r²SCAN+rVV10 predicts that RbCeMnSe3 [Cmcm] has a C44 of 1.2 GPa, a C55 of 24.2 GPa and a C66 of 17.3 GPa.
r²SCAN + spin-orbit coupling predicts that monoclinic AsCaS3 [P21/c] has a hole-band spin splitting of 0.00 meV, a valence-band spin-splitting constant of 0.00 eV Å, a spin-orbit-induced spin splitting in the conduction band of 0.00 meV and a CB spin-splitting coefficient α of 0.00 eV Å.